{"compound": "InBiTa2O8", "space_group": "P-1", "method": "DD-r2SCANH", "calculated bandgap [eV]": 5.04}
{"compound": "SrBaNaO6I", "space_group": "F-43m, cubic", "method": "PBEsol", "ΔHf [eV atom⁻¹]": -1.90}
{"compound": "TiTa2Mn3", "space_group": "P4/mmm", "method": "optB88-vdW", "D(E) averaged from about 0.2 eV below to about 0.2 eV above EF [states/eV per atom]": 0.746, "largest local magnetic moment (spin contribution) [μB]": 0.012}
{"compound": "BiAl2LiO6", "space_group": "R3, rhombohedral", "method": "MACE-MPA-0+D3(BJ) (machine-learned potential)", "arithmetic mean of the Voigt and Reuss shear moduli [GPa]": 83.00, "VRH-averaged elastic modulus E [GPa]": 211.7, "C11 [GPa]": 296.9, "C12 [GPa]": 123.8, "C13 [GPa]": 86.29, "C33 [GPa]": 242.3}